First-principles data

formula, symmetry, case, functional, remark, result
C2GeSZr4, P-6m2, "(11-20) face, 8.4 Å thin film", WC, doubtful: it includes the strain energy of another functional's geometry, surface energy 2.35 J/m²
CHf8N4, R-3m, -, r2SCAN, -, density of states within about 0.4 eV of the Fermi level 0.417 states/eV per atom
As2B4PSb, Cm, "(010) face, 5.1 Å thin film", PBEsol+D3(BJ), -, work function 5.49 eV
ordered Zr0.5Ti1.5B, Cm, -, PBEsol, -, bulk modulus 149 GPa
Ag2SrZn, R3m, "(11-20) face, 6.8 Å thin film", PBEsol, "doubtful: the cells may differ in a second way, such as a distortion that only some of them made, so their differences needn't come from the stated change", work function 3.06 eV
LaZnF5, C2/c, "neutral La vacancy, 28-atom cell, from the pure elements", vdW-DF-cx, doubtful: it includes the strain energy of another functional's geometry, formation energy 18.66 eV
SnS2 (tin disulfide), I4_1/amd, "substitutional Re on the Sn site, 1 in every 8 substituted", AM05, -, calculated gap between filled and empty levels 0.000 eV
AgPd2Sc4, R-3m, "(0001) face, 7.4 Å thin film", HSE06, -, density of states within about 0.2 eV of the Fermi level 0.495 states/eV per atom
Sc5Co2As, Fmmm, -, r2SCAN+SOC, -, density of states within about 0.4 eV of the Fermi level 0.951 states/eV per atom
CrRu3, Imm2, "(100) face, 8.0 Å thin film", HISS, -, calculated band gap 0.00 eV
OSc3Sn, Pm-3m, -, r2SCAN, -, density of states within about 0.4 eV of the Fermi level 0.930 states/eV per atom
Pb5S3Se2, C2/m, "(100) surface, 12.2 Å film", PBEsol, -, surface energy 0.47 J/m²
CuNb2O6 (copper niobate), -, "(100)-cut slab, approximately 11 Å thick, indexed in the unit cell of the ordered structure", HISS, not the ground state, largest spin moment on one atom 0.792 μB
Br3LiSn, P2_1/m, "(010) face, 6.5 Å thin film", optB88-vdW, -, electron affinity 3.99 eV
WMoS2SeTe, P3m1, "neutral Te vacancy (site 2 of 2), 36-atom cell, from the pure elements", optPBE-vdW, doubtful: it includes the strain energy of another functional's geometry, formation energy 1.00 eV
F6InRh, R-3, "substitutional Ni on the Rh site, 1 in every 4 substituted", r2SCAN, -, calculated widest gap near the Fermi level 2.009 eV; calculated gap between filled and empty levels 0.000 eV